Task: estimate the vdW-DF2 result for HfZrS3Te [No. 8].
Answer: computed bandgap energy 0.23 eV

Q: What does HSE06 give for La2ZnAgGe2 [P-6m2]?
A: The computed bandgap energy is 0.00 eV.

Task: estimate the HSE03 result for NbPt2Ge3 [No. 6].
Answer: computed bandgap energy 0.00 eV

Task: estimate the DD-RSH-CAM+SOC result for MgZnCd2S3Se [Cm].
Answer: computed bandgap energy 3.11 eV

Q: What does r2SCAN give for Rb3K3Hg3Te2Se [Imm2] (at 4 GPa)?
A: The computed bandgap energy is 2.31 eV.

Q: What does DD-r2SCANH give for GaAlInB2N5 [No. 8] (under biaxial strain of -0.8% in the (001) plane)?
A: The computed bandgap energy is 3.68 eV.

Q: What does WC give for ScNi2Si2 [I4/mmm]?
A: The computed bandgap energy is 0.00 eV.

Task: estimate the PBE0 result for Al2CO [No. 166].
Answer: computed bandgap energy 2.48 eV

Q: What does HISS give for MgSiO3 post-perovskite [Cmcm] (+1.12% shear strain between [010] and [100])?
A: The computed bandgap energy is 8.64 eV.
Measurements on unstrained MgSiO3 (enstatite, Pbca) find a band gap of 8.8 eV (300 K, normal-incidence specular reflectance).

Task: estimate the HSE12 result for Y2PtNi [P4/mmm].
Answer: computed bandgap energy 0.00 eV

Task: estimate the AM05 result for La2NiPtZn [Cm].
Answer: computed bandgap energy 0.00 eV

Task: estimate the r2SCAN+rVV10 result for Ta2Si [I4/mcm] (+1.5% biaxial strain in the (001) plane).
Answer: computed bandgap energy 0.00 eV
In the lab, unstrained Ta2Si (I4/mcm) shows a band gap of 0 eV (metallic, no gap).

Q: What does LDA give for HfFe2Sn [No. 225]?
A: The computed bandgap energy is 0.00 eV.

Task: estimate the HISS result for Al2B2P3As [P3m1] (+4.5% shear strain between [0001] and [11-20]).
Answer: computed bandgap energy 0.96 eV

Task: estimate the HSE06 result for MgPb2S3 [No. 71].
Answer: computed bandgap energy 1.17 eV

Task: estimate the DSH result for NbVO5 [Pmn21] (+2.4% biaxial strain in the (001) plane, other dimensions held).
Answer: computed bandgap energy 4.51 eV